| Crystal | Case | Functional | Remark | Tantalum 4f7/2 core-electron binding energy shift (ΔCEBE) from the same level in the substrate [eV] | Initial-state Ta 4f7/2 chemical shift referenced to the substrate signal [eV] | Relaxation contribution to the Ta 4f7/2 chemical shift with respect to the substrate peak [eV] |
|---|---|---|---|---|---|---|
| bare θ-TaN(0001), ending in Ta | surface Ta atom (bonded to H and 3 N; level with the adsorbate-free surface's top heavy atom; one of 3 alike) beside reacted iPrOH (split into C3H7O (on Ta) and H (on Ta)), at a coverage of 1.12/nm² | r²SCAN ΔSCF on r²SCAN+rVV10 geometries | its lab check passed, but had no case like this; the surface is metastable, as it has a lower form; other products may be lower | -0.85 | -0.42 | -0.43 |